First-principles data

Formula & Case & Functional & Remark & Result \\
\hline
wurtzite aluminium nitride & substitutional zirconium impurity at the aluminum site next to a missing aluminum atom, charge 0, spin 1, about Cs symmetry, nucleus: N with 4 Al at 1.89 to 1.90 Å, 2.89 Å from the atom with the most spin, mean of 2 alike & r2SCAN on HSE06 geometries & in a test radical the isotropic part was over 25% off the all-electron value & ¹⁴N isotropic hyperfine coupling constant 2.51 MHz; dipolar hyperfine coupling T of ¹⁴N (A∥ = A$_{iso}$ + 2T) 1.25 MHz \\
wurtzite gallium(III) nitride & substitutional strontium impurity at the gallium site, charge +1, spin 1, about Cs symmetry, nucleus: Ga with 4 N at 1.92 to 1.96 Å, 1.96 Å from the atom with the most spin, mean of 2 alike & HSE06 & the isotropic part lacks core polarization & ⁶⁹Ga isotropic hyperfine coupling -46.7 MHz; axial hyperfine coupling constant b of ⁶⁹Ga (with A∥ = a + 2b) 0.68 MHz \\